(0001) surface of β-Si3N4 bearing 6.0 NH2 and 6.0 NH per square nanometer, band of the Si-N stretch of NH2 bonded to Si (mixed with the motion of the slab's own bonds; the lower in wavenumber of 2 such; one mode per cell) at the reacting site before the step N-H* + N-Hf(NH2)3* → (N)2Hf(NH2)2* + NH3 (earlier: HfCl4 binds at N-H and loses Cl as HCl, then NH3 replaces the grafted group's Cl with NH2, releasing HCl (three times)), cell covering 1.5 square nanometres | r2SCAN+rVV10 (remark: not checked against measurements) | IR intensity per cell from the dynamic dipole normal to the surface 0.2 km/mol